DFT results

rhombohedral Cu2ZrBr6 in R-3 was studied in r²SCAN+rVV10, where its electron density-of-states effective mass equals 6.5 m₀, its effective density of states for electrons at T = 300 K equals 4.1e+20 cm⁻³, its energy separation between the two lowest conduction bands equals 0.14 eV, its hole effective mass equals 2.4 m₀, its hole DOS mass m_dh equals 6.4 m₀ and its valence band effective density of states N_v at 300 K equals 4.1e+20 cm⁻³.
Within r²SCAN+rVV10, orthorhombic RbAg2AsSe4 in I222 is found to have an electron density-of-states effective mass of 0.68 m₀, an effective density of states for electrons at T = 300 K of 1.4e+19 cm⁻³, an energy separation between the two lowest conduction bands of 1.80 eV, a hole effective mass of 0.40 m₀, a hole DOS mass m_dh of 0.39 m₀ and a valence band effective density of states N_v at 300 K of 6.2e+18 cm⁻³.
Within r²SCAN+rVV10, Pb(HF)2(AsF6)2 in P-1 is found to have an electron density-of-states effective mass of 2.6 m₀, an effective density of states for electrons at T = 300 K of 1e+20 cm⁻³, an energy separation between the two lowest conduction bands of 0.37 eV, a hole effective mass of 10 m₀, a hole DOS mass m_dh of 16 m₀ and a valence band effective density of states N_v at 300 K of 1.6e+21 cm⁻³.
orthorhombic Sm4O4Se3 in Amm2 was studied in r2SCAN meta-GGA, where its electron density-of-states effective mass equals 0.74 m₀, its effective density of states for electrons at T = 300 K equals 1.6e+19 cm⁻³, its energy separation between the two lowest conduction bands equals 1.35 eV, its hole effective mass equals 0.68 m₀, its hole DOS mass m_dh equals 1.1 m₀ and its valence band effective density of states N_v at 300 K equals 2.9e+19 cm⁻³.